1. ZrSnO3 (space group #38), -0.5% (010) biaxial strain: DFT (PBEsol) direction-averaged hole mass mh (harmonic mean) 0.526 mₑ, strain energy per atom 0.505 meV/atom, mean in-plane normal stress in the tension-positive convention -0.878 GPa
2. Sb6TeO12 (space group #148): MS2 (remark: doubtful) direction-averaged hole mass mh (harmonic mean) 2.455 mₑ
3. C2H2N6O4 (space group #14), at a pressure of 6 GPa: rVV10 (remark: doubtful: two programs disagree under rVV10) direction-averaged hole mass mh (harmonic mean) 4.841 mₑ
4. rhombohedral double perovskite TaBiBa2O6, +3.6% shear, axes [1-100] and [0001]: r2SCAN meta-GGA (remark: doubtful) direction-averaged hole mass mh (harmonic mean) 0.407 mₑ
5. HfBaN2O8 (space group #147): DFT (PBEsol) direction-averaged hole mass mh (harmonic mean) 1.702 mₑ
6. PAt3 (space group R-3), +1.5% biaxial strain in the (0001) plane, other dimensions held: rev-vdW-DF2 direction-averaged hole mass mh (harmonic mean) 0.756 mₑ
7. HfLi2SSe2 (space group #12): DFT (PBEsol) direction-averaged hole mass mh (harmonic mean) 0.632 mₑ, median of the optical transition energies 4.175 eV
8. C30H36Br2N2O4 (space group P-1), at 1.5 GPa: HISS (remark: doubtful) direction-averaged hole mass mh (harmonic mean) 1.938 mₑ
9. GaAl4B3As8 (space group Cm): r2SCAN meta-GGA direction-averaged hole mass mh (harmonic mean) 0.217 mₑ
10. CsCl-type MgO, at a pressure of 12 GPa: optB88-vdW direction-averaged hole mass mh (harmonic mean) 1.286 mₑ
11. sulvanite-type TaCu3S4 (space group #215): revTPSS direction-averaged hole mass mh (harmonic mean) 0.808 mₑ
12. CdSnPbSe3 (space group #11): SOGGA direction-averaged hole mass mh (harmonic mean) 0.216 mₑ
13. TiO2 (space group #62): DFT (PBEsol) direction-averaged hole mass mh (harmonic mean) 2.848 mₑ [measured: TiO2 (anatase, I41/amd): hole mass 0.8 m_e (298 K)]
14. C40H24S2 (space group #2), at a pressure of 1 GPa: rVV10 (remark: doubtful) direction-averaged hole mass mh (harmonic mean) 0.857 mₑ
15. In2Sr3O6 (space group #139), +1.5% biaxial strain in (001), no Poisson relaxation: r2SCAN meta-GGA direction-averaged hole mass mh (harmonic mean) 0.891 mₑ, strain energy per atom 5.672 meV/atom, mean in-plane normal stress in the tension-positive convention 4.000 GPa
16. In2Cu2CaS5 (space group #1): r2SCAN meta-GGA direction-averaged hole mass mh (harmonic mean) 0.583 mₑ
17. Sn2As2Te5 (space group #164): DFT-LDA (remark: doubtful: the gap is so narrow that the bands may be inverted) direction-averaged hole mass mh (harmonic mean) 0.055 mₑ
18. α-GaAgO2 (space group #166), +2.25% biaxial strain in (0001), no Poisson relaxation: GLLB-SC (remark: doubtful) direction-averaged hole mass mh (harmonic mean) 1.196 mₑ
19. PoBiBr (space group #156), ε_[11-20] = +2%, uniaxial: r2SCAN+D3(BJ) direction-averaged hole mass mh (harmonic mean) 0.877 mₑ, median of the optical transition energies 3.309 eV, strain energy per atom 1.635 meV/atom, uniaxial stress (tension positive) 0.748 GPa
20. C26H10F2N4S2 (space group #2), at a pressure of 4 GPa: r2SCAN+D3(BJ) (remark: doubtful: the cell isn't fully relaxed) direction-averaged hole mass mh (harmonic mean) 1.158 mₑ
21. Pb5CdS2Se4 (space group #1): DFT-LDA (remark: doubtful) direction-averaged hole mass mh (harmonic mean) 0.222 mₑ
22. Al5As3Se3 (space group #25), at a pressure of 2 GPa: mBJ direction-averaged hole mass mh (harmonic mean) 1.021 mₑ
23. Hg3PbS4 (space group #215): r2SCAN meta-GGA direction-averaged hole mass mh (harmonic mean) 1.423 mₑ, arithmetic mean of the Voigt and Reuss shear moduli 4.56 GPa, E_Hill 13.29 GPa, elastic modulus C11 59.52 GPa, elastic modulus C12 47.82 GPa
24. GaNbO4 (space group C2/m), +1.5% biaxial strain in the (001) plane: r2SCAN meta-GGA (remark: doubtful) direction-averaged hole mass mh (harmonic mean) 2.600 mₑ
25. MgCaGe2P4 (space group #82), in the CaMgSi2P4 lattice: r2SCAN meta-GGA direction-averaged hole mass mh (harmonic mean) 0.503 mₑ
26. C4H4GaI3N2 (space group P-1), +1.6% biaxial strain in the (001) plane: DFT-LDA (remark: doubtful) direction-averaged hole mass mh (harmonic mean) 2.295 mₑ
27. ordered Rb0.8Cs0.2H (space group #166): DFT (PBEsol) (remark: doubtful) direction-averaged hole mass mh (harmonic mean) 0.761 mₑ
28. C6H14Fe2N4O4S2 (space group P-1): rVV10 (remark: doubtful) direction-averaged hole mass mh (harmonic mean) 4.433 mₑ
29. Cd5Mg2STe6 (space group #8), ε_[010] = -2%, uniaxial: DFT (PBEsol) direction-averaged hole mass mh (harmonic mean) 0.390 mₑ, strain energy per atom 1.744 meV/atom, uniaxial stress (tension positive) -0.827 GPa
30. SnGeSi2O8 (space group #6): r2SCAN meta-GGA direction-averaged hole mass mh (harmonic mean) 1.388 mₑ
31. C10H8N6 (space group #4), at a pressure of 1.5 GPa: rVV10 (remark: doubtful) direction-averaged hole mass mh (harmonic mean) 5.059 mₑ
32. Bi2TeO6 (space group #64): r2SCAN+rVV10 direction-averaged hole mass mh (harmonic mean) 2.702 mₑ, median of the optical transition energies 7.272 eV